Computed values

With B2GP-PLYP-D3(BJ)//ωB97X-D3(BJ), we obtain for the gas-phase dissociative electron attachment e⁻ + SiH2(OMe)2 → SiH2(OMe) + OCH3⁻ (remark: not checked against measurements) a thermodynamic threshold (T = 0 K) of 3.52 eV. With PBE0-D3(BJ)//ωB97X-D3(BJ), we obtain for the gas-phase dissociative electron attachment e⁻ + SnMeCl2 → SnCl2 + CH3⁻ (remark: not checked against measurements) a thermodynamic threshold (T = 0 K) of 1.06 eV. With PBE0-D3(BJ)//ωB97X-D3(BJ), we obtain for the gas-phase dissociative electron attachment e⁻ + GaMe2(SiCl3) → GaMe(SiCl3)⁻ + CH3 (remark: not checked against measurements) a thermodynamic threshold (T = 0 K) of 0.86 eV. With B2GP-PLYP-D3(BJ)//ωB97X-D3(BJ), we obtain for the gas-phase ion-pair formation e⁻ + Rh(acac)(CO) → Rh(acac)⁻ + CO⁺ + e⁻ (acac: acetylacetonato) (remark: not checked against measurements; a ground state's spin is unsure) a thermodynamic threshold (T = 0 K) of 16.02 eV. With CCSD(T)//ωB97X-D3(BJ), we obtain for the gas-phase DEA reaction PbOF + e⁻ → PbF + O⁻ (remark: not checked against measurements) a thermodynamic threshold (T = 0 K) of 1.28 eV. Calculations on the gas-phase dissociative ionization e⁻ + SnMe2(tBu) → SnMe(tBu) + CH3⁺ + 2 e⁻ with B2GP-PLYP-D3(BJ)//ωB97X-D3(BJ) (remark: not checked against measurements) yield a thermodynamic threshold (T = 0 K) of 11.43 eV. Calculations on the gas-phase dissociative ionization e⁻ + tfac → CH3C(O)CHCCF3⁺ (as loosely held pieces) + O + 2 e⁻ (parent molecule: the neutral radical of the trifluoroacetylacetonato ligand) with PBE0-D3(BJ)//ωB97X-D3(BJ) (remark: not checked against measurements) yield a thermodynamic threshold (T = 0 K) of 13.37 eV. Calculations on the gas-phase ion-pair formation e⁻ + Hf(NH2)(NMe2)3 → Hf(NH2)(NMe2)2⁺ + NMe2⁻ + e⁻ with B2GP-PLYP-D3(BJ)//ωB97X-D3(BJ) (remark: not checked against measurements) yield a thermodynamic threshold (T = 0 K) of 9.06 eV. With B2GP-PLYP-D3(BJ)//ωB97X-D3(BJ), we obtain for the fragmentation of an isolated WF(NH2) molecule into WF⁻ and NH2 upon electron attachment (remark: not checked against measurements; a ground state's spin is unsure) a thermodynamic threshold (T = 0 K) of 3.38 eV. Calculations on the reaction Ti(SiCl3)Cl3(g) + e⁻ → TiCl3⁺(g) + SiCl3(g) + 2e⁻ with PBE0-D3(BJ)//ωB97X-D3(BJ) (remark: not checked against measurements) yield a thermodynamic threshold (T = 0 K) of 10.66 eV. With ωB97M-V//ωB97X-D3(BJ), we obtain for the gas-phase dissociative ionization e⁻ + Hf(NMe2)3(OEt) → Hf(NMe2)2(OEt) + NMe2⁺ + 2 e⁻ (remark: not checked against measurements; a ground state's spin is unsure; the ion is taken intact, though it has a lower isomer) a thermodynamic threshold (T = 0 K) of 12.92 eV. With r²SCAN-D4//ωB97X-D3(BJ), we obtain for the gas-phase DEA reaction MoFCl5 + e⁻ → MoCl5 + F⁻ (remark: not checked against measurements) a thermodynamic threshold (T = 0 K) of -0.03 eV.